{"compound": "TiVC2", "space_group": "R-3m", "method": "GFN1-xTB (tight binding)", "volume [Å^3/atom]": 9.1}
{"compound": "MnBiS2Cl", "space_group": "C2/m", "system": "+3% biaxial strain in the (001) plane, other dimensions held", "method": "PBE+U", "net magnetic moment μ [Bohr magnetons per atom]": 1.00}
{"compound": "CaCuFeF7", "space_group": "C2/c", "method": "PBE+U", "E_f [eV atom⁻¹]": -2.85}
{"compound": "Ba2ScNbO6", "space_group": "Pmm2", "system": "-1.2% biaxial strain in the (010) plane", "method": "r²SCAN", "theoretical band-gap energy [eV]": 1.42}
{"compound": "VRh2Sn", "space_group": "I4/mmm", "system": "+1% biaxial strain in the (001) plane", "method": "LDA", "density of states N(E) averaged over approximately EF ± 0.2 eV [states/eV per atom]": 1.032, "Fermi-surface average of vF [10⁵ m/s]": 2.065, "spin polarisation near the Fermi level [%]": 60.53, "highest spin magnetic moment among all atomic sites [Bohr magnetons]": 1.111}
{"compound": "Mg3SSe2", "space_group": "I-4m2", "method": "SevenNet-0 (machine-learned potential)", "E_f [eV atom⁻¹]": -1.30}
{"compound": "Cs2O", "space_group": "R-3m", "system": "-1% biaxial strain in the (0001) plane", "method": "HSE06@PBE", "theoretical band-gap energy [eV]": 1.85, "experiment": "Cs2O (R-3m): band gap = 2.1 eV (n-type, approximate)"}
{"compound": "Ta3AlC2 MAX phase", "method": "WC", "density of states N(E) averaged over approximately EF ± 0.4 eV [states/eV per atom]": 0.195}
{"compound": "SbGaS2Te", "space_group": "Imm2", "system": "at 3 GPa", "method": "PBE0", "theoretical band-gap energy [eV]": 1.03}
{"compound": "ordered MnS0.5Se0.5", "space_group": "P-6m2", "system": "-1% uniaxial strain along [1-100]", "method": "LAK", "net magnetic moment μ [Bohr magnetons per atom]": 0.00}
{"compound": "CdSeO4", "space_group": "Cmcm", "method": "PBE+D3", "average electron effective mass [m_e]": 0.35}
{"compound": "Sr2HfRuO6", "space_group": "P4/mmm", "system": "at 2.5 GPa", "method": "GGA-PBE", "volume [Å^3/atom]": 13.1}